When Pt2AuZn3 (P4/mmm, tetragonal) (at 3 GPa) is calculated with DFT (PBEsol), the density of states within about 0.2 eV of the Fermi energy is 0.260 states/eV per atom.